* quaternary Heusler MnRhCoSn [F-43m], (110) surface, 6.4 Å film: PBEsol magnetic moment 1.11 μB per atom
* Co2NiTa, (100) thin film, ≈9-Å-thick layer: HISS magnetic moment 0.71 μB per atom
* Ni2PdPt, (11-20) thin film, thickness ≈ 8 Å, Co substituted for the outermost Pd: PBEsol magnetic moment 0.70 μB per atom
* monoclinic wolframite-type copper(II) tungstate (010), 5.5 Å thick layer: r2SCAN (remark: not the ground state) magnetic moment 0.17 μB per atom
* Nb2Se4V [C2/m, monoclinic]: PBEsol (remark: not the ground state) magnetic moment 0.30 μB per atom
* Ba2O4V (001) [I4/mmm, tetragonal], 6.6 Å thick layer: MS0 magnetic moment 0.14 μB per atom
* AuFeSb4 (010) [P21/c, monoclinic], 12.8 Å thick layer: HSE06 magnetic moment 0.31 μB per atom
* Al6Co4NiRh [Imm2, orthorhombic]: PBEsol magnetic moment 0.06 μB per atom
* CoGaMo4S8 [F-43m, cubic]: r2SCAN magnetic moment 0.14 μB per atom
* Fe2Yb (10-10) [P63/mmc, hexagonal], 8.6 Å thick layer: r2SCAN (remark: 4f moments left out) magnetic moment 1.61 μB per atom
* CoMnNiSe3 [P21/m, monoclinic], two-dimensional (2D) nanosheet, layer count 1: SOGGA (remark: doubtful) magnetic moment 0.15 μB per atom
* MnNi5, (10-10) thin film, film thickness ca. 7 Å, Miller–Bravais indices {11-20} in the hexagonal parent, Pt substitution at the outermost Ni positions: r2SCAN magnetic moment 1.12 μB per atom
* Pt2Pd2Ni5 [C2/m], (001) surface, 11.0 Å film: AM05 magnetic moment 0.57 μB per atom
* CaGe2MnRu (100) [I-4m2, tetragonal], 8.0 Å thick layer: PBEsol magnetic moment 0.62 μB per atom
* Al2Co3Si (110) [P4/mmm, tetragonal], 3.9 Å thick layer: HISS magnetic moment 0.75 μB per atom
* Co3Cr, (0001) thin film, ≈8-Å-thick layer: LDA (remark: doubtful) magnetic moment 0.32 μB per atom